Calculated properties

With DFT (LDA), we obtain for Zr2SiN [R-3m, rhombohedral] a ΔEf of -1.34 eV/atom.
With DFT-r2SCAN, we obtain for CaYAgIn [F-43m, cubic] a ΔEf of -0.47 eV/atom.
Calculations on AgCuSn2 [P4/mmm, tetragonal] with BLYP yield a ΔEf of 0.25 eV/atom.
Calculations on Ru2Co3Ag [P4/mmm] with DFT-r2SCAN yield a ΔEf of 0.31 eV/atom.
With vdW-DF-C09, we obtain for W2Se3Te [Imm2] (remark: doubtful: it includes the strain energy of another functional's geometry) a ΔEf of -0.35 eV/atom.
Calculations on La2TiTe [R-3m] with DFT-HSE06 (remark: not the ground state; doubtful) yield a ΔEf of -0.62 eV/atom.
With PET-MAD-S 1.6 (machine-learned potential), we obtain for MgAgBr3 [R-3, rhombohedral] a ΔEf of -1.30 eV/atom.
With DFT-HSE06, we obtain for MgMoCu2 [P4/mmm, tetragonal] (remark: doubtful: it includes the strain energy of another functional's geometry) a ΔEf of 0.19 eV/atom.
Calculations on NaKF2 [R-3m, rhombohedral] with PET-MAD-S 1.6 (machine-learned potential) yield a ΔEf of -2.93 eV/atom.
With r²SCAN+rVV10, we obtain for TiPtCu4 [F-43m] a ΔEf of -0.30 eV/atom.
With SevenNet-l3i5 (machine-learned potential), we obtain for NiAuAl2 [P3m1, trigonal] a ΔEf of -0.15 eV/atom.
Calculations on CaPdCuGa2 [I-4m2, tetragonal] with optB88-vdW (remark: doubtful: it includes the strain energy of another functional's geometry) yield a ΔEf of -0.50 eV/atom.
With vdW-DF, we obtain for Ga4NPAs2 [Amm2, orthorhombic] (remark: doubtful: it includes the strain energy of another functional's geometry) a ΔEf of -0.18 eV/atom.
With DFT (LDA), we obtain for LuZrZn6 [P-6m2, hexagonal] (remark: doubtful: it includes the strain energy of another functional's geometry) a ΔEf of -0.29 eV/atom.
Calculations on NaCdP [P-6m2, hexagonal] with DFT-PBEsol yield a ΔEf of -0.22 eV/atom.
Calculations on CrNi2Ag [P4/mmm, tetragonal] with DFT-HSE06 yield a ΔEf of 0.62 eV/atom.